Computed values

Compound  System  Method  Remark  Energy of the +1/-1 transition level relative to the valence-band edge of In$_{0.5}$Ga$_{0.5}$As [eV]
interstitial H near the interface of Al2O3 on cation-terminated In0.5Ga0.5As(001)  4.3 Å into the In0.5Ga0.5As from interface 1, the upper cation-terminated (001) face of In0.5Ga0.5As against Al2O3, bonded to 1 As at charge +1, bonded to 1 Ga at charge -1  TASK  one site in one model; its depth differs with its charge; the same calculation in HSE06 missed its lab check  0.61